Simulation summary

| formula | functional | remark | result |
|---|---|---|---|
| cubic DyNiSb(100)/tetragonal NdOBr(001) | r2SCAN+rVV10 | - | work of separation 0.441 J/m2; minimum atom–atom distance between film and substrate 2.45 Å; interface dipole potential 0.369 eV |
| cubic BaS(100)/tetragonal CuGaS2(110) | r2SCAN+rVV10 | - | work of separation 0.528 J/m2; minimum atom–atom distance between film and substrate 2.28 Å; interface dipole potential -2.17 eV |
| rhombohedral Ba3V2O8(01-12)/cubic CdTe(110) | r2SCAN+rVV10 | - | work of separation 0.428 J/m2; minimum atom–atom distance between film and substrate 2.21 Å; interface dipole potential -0.890 eV |
| Pbcn Mo2C(010) on Fm-3m Cu(110), fit 2 | r2SCAN+rVV10 | - | work of separation 3.47 J/m2; minimum atom–atom distance between film and substrate 1.92 Å; contact potential -0.163 eV |
| tetragonal TiAlN2(110) [rock salt (100)]/tetragonal W2B(211), fit 2 | r2SCAN+rVV10 | - | work of separation 2.43 J/m2; minimum atom–atom distance between film and substrate 2.18 Å; contact potential -2.54 eV |
| cubic YSe(100)/cubic GaSb(110), fit 2 | r2SCAN+rVV10 | this method failed a lab check: work of separation | work of separation 0.960 J/m2 |
| P4/nmm ZrSiS(001) on Fm-3m Au(100), fit 3 | r2SCAN+rVV10 | - | work of separation 1.05 J/m2; minimum atom–atom distance between film and substrate 2.42 Å; contact potential -0.255 eV |
| cubic RbBr(100)/monoclinic ZnWO4(010) | r2SCAN+rVV10 | - | work of separation 0.573 J/m2; minimum atom–atom distance between film and substrate 2.79 Å; interface dipole potential -1.39 eV |
| cubic Al(100)/trigonal SrMg2Sb2(10-11) | r2SCAN+rVV10 | this method failed a lab check: work of separation | work of separation 0.692 J/m2 |
| P63mc CdSe(11-20) on R-3m MgCN2(11-20) | r2SCAN+rVV10 | - | work of separation 0.659 J/m2; minimum atom–atom distance between film and substrate 2.35 Å; interface dipole potential 0.662 eV |
| cubic CaTe(100)/tetragonal ZrO2(001) | r2SCAN+rVV10 | - | work of separation 0.626 J/m2; minimum atom–atom distance between film and substrate 2.31 Å; interface dipole potential -0.295 eV |
| HfO2(010) [Pbca]/cubic ZnS(110) | r2SCAN+rVV10 | - | work of separation 1.30 J/m2; minimum atom–atom distance between film and substrate 1.95 Å; interface dipole potential -0.355 eV |